| Formula | Space group | System | Method | Remark | Relaxation energy (charge 0, from the geometry of charge -1) [eV] | Huang Rhys factor (charge 0, from the geometry of charge -1) | Effective phonon energy (charge 0, along the 0/-1 configuration coordinate) [meV] | Effective phonon energy (charge -1, along the 0/-1 configuration coordinate) [meV] |
|---|---|---|---|---|---|---|---|---|
| monoclinic HfO2 | P21/c | interstitial Hf, net spin 0 μB at charge 0 and 1 μB at charge -1 | DD-r2SCAN | a lower electronic state was found; such values missed their lab check | 0.74 | 45 | 11 | 17 |